DFT results

a-SiO2 with a surface OH coverage of 4.1 per nm², reaction MoOF4 → MoOF3* + F* at a full inhibitor layer of (dimethylamino)trimethylsilane (bound by SiMe3(NMe2) + H* → SiC3H9* + C2H7N; 2.8 per nm²), surface cell area 1.45 nm² | r²SCAN+rVV10 (remark: an unconfirmed saddle; one patch of a glass that a learned potential made; the slab has a lower form) | transition-state Mo–O distance (reacting atoms) 2.12 Å | transition-state F–Si distance (reacting atoms) 2.10 Å | transition-state Mo–F distance (reacting atoms) 1.99 Å | transition-state O–Si distance (reacting atoms) 1.73 Å
a-Al2O3 with a surface OH coverage of 7.2 per nm², reaction [CHO2]* + MoO2Cl2 → Cl* + [CHO2]MoO2Cl* at a full inhibitor layer of HCOOH (bound by HCOOH + OH* → CHO2* + H2O; 4.5 per nm²), less one molecule per cell,, surface cell area 1.11 nm² | r²SCAN+rVV10 (remark: one patch of a glass that a learned potential made; other bonds change too; the slab has a lower form) | transition-state Mo–O distance (reacting atoms) 2.14 Å | transition-state Cl–Al distance (reacting atoms) 2.26 Å | transition-state Mo–Cl distance (reacting atoms) 2.96 Å
bare Mo(110), reaction [CH3O3S]* + Mo(CO)6 → [CH3O3S]Mo(CO)5* + CO at a full inhibitor layer of methanesulfonic acid (bound by MeSO3H → CH3SO3* + ½ H2; 5.9 per nm²), 1.54 nm² cell | r²SCAN+rVV10 | transition-state Mo–O distance (reacting atoms) 2.95 Å | transition-state Mo–C distance (reacting atoms) 3.00 Å